Computed values

* MgZrZn2, (110) film, about 12 Å thick, with Ag for the outermost Mg: r2SCAN work function 4.40 eV
* orthorhombic SrCaMg4As2P2 (No. 65): r2SCAN (remark: doubtful: the cell and its end members may not have kept one structure) ΔE_mix vs. Cmmm SrMg2AsP and Cmmm CaMg2AsP 1.677 meV/atom
* orthorhombic Ti5VN3 (No. 65): r2SCAN length of lattice vector a 6.984 angstrom, cell length b 20.57 angstrom, lattice parameter c 2.997 angstrom
* rhombohedral Cd2HgO3 (11-20) surface (No. 166), film thickness 5.1 Å: vdW-DF2 ionization potential (IP) 4.96 eV
* HfZr4SSe9 (Cm): rev-vdW-DF2 enthalpy of formation -1.40 eV/atom
* rhombohedral La2Rh3Zn (No. 166), neutral H at an interstitial site, 24-atom cell, chemical potentials of the pure elements: LDA (remark: doubtful: it includes the strain energy of another functional's geometry) energy of formation -0.58 eV
* triclinic LiMoS2 (No. 2), neutral S vacancy defect (site 2 of 4), supercell of 32 atoms: PBEsol theoretical widest band gap in the vicinity of the Fermi level 0.454 eV, theoretical energy of the lowest unoccupied state relative to the highest occupied state 0.454 eV
* orthorhombic Ru2PtCuAl2 (No. 65), neutral Al antisite on the Cu site, supercell of 24 atoms: HSE06 DOS near EF (about ±0.4 eV) 0.420 states/eV per atom
* monoclinic Mg2Pb3S3Se2 (No. 12), Br dopant on a S site (next to 3 Mg and 3 Pb), substituted fraction x = 1/9: HSE06 (remark: doubtful: it includes the strain energy of another functional's geometry) ΔE_sub 0.76 eV
* orthorhombic ordered Rb2Al1.5In1.5 (No. 44): r2SCAN enthalpy of formation -0.10 eV/atom
* B3 MgSe, Ni dopant on a Mg site, substituted fraction x = 1/27: DD-r2SCANH total spin magnetic moment of the cell 2 μ_B, maximum site-projected spin moment 1.640 μ_B
* La3ScO (Pm-3m), neutral H interstitial, 35-atom cell: HSEsol DOS near EF (about ±0.4 eV) 0.734 states/eV per atom
* Y4CS3 (I4/mmm), I substituting for S (site 1 of 2), 1 in 12: PBEsol DOS near EF (about ±0.4 eV) 0.315 states/eV per atom
* monoclinic LiCd2GaSe3S (No. 8): PBEsol density ρ 4.778 g cm⁻³, average nearest-neighbour interatomic distance 2.423 angstrom, length of lattice vector a 8.387 angstrom, cell length b 8.360 angstrom, lattice parameter c 7.009 angstrom, β (conventional cell) 126.2 °
* EuRh2Ge2 (I4/mmm), (100) surface, 6.2 Å film: HSE06 work function 4.02 eV
* In8Te2Se3S3, N dopant on a Se site (site 3 of 3) in a sheet, substituted fraction x = 1/6: PBEsol total spin magnetic moment of the cell 1 μ_B, maximum site-projected spin moment 0.441 μ_B
* monoclinic Sn3Ge2SiC2 (No. 6): r2SCAN mean nearest-neighbour distance of Ge 2.171 angstrom, mean nearest-neighbour distance of Sn 2.390 angstrom
* Zr6AlTe2 (P31m), P substituting for Te, 1 in 6: r2SCAN+SOC ΔE_sub -1.11 eV
* YMn2Ge2 (I4/mmm), (100) surface, 7.8 Å film: PBEsol surface energy per unit area 1.97 J m-2
* In5GaP2Sb4 (Pmm2), Sn substituting for In (site 4 of 5), 1 in 10: PBEsol (remark: doubtful: it includes the strain energy of another functional's geometry) ΔE_sub 0.46 eV
* hexagonal Ti6CuSe2 (No. 189): SG4 volume per atom 15.3 Å³ per atom
* monoclinic VTaO4 (No. 12), neutral O vacancy defect (site 2 of 4), supercell of 36 atoms: r2SCAN total spin magnetic moment of the cell 14 μ_B, maximum site-projected spin moment 1.899 μ_B
* monoclinic Ca3Ir2Ge4 (010) surface (No. 12), film thickness 4.3 Å: r2SCAN+SOC work function 3.77 eV
* RbKSe5 (Cm), (010) surface, 16.8 Å film: HSE06 average nearest-neighbour interatomic distance 2.646 angstrom, film thickness t from the outermost nuclear positions 16.69 angstrom, shortest nearest-neighbor distance 2.327 angstrom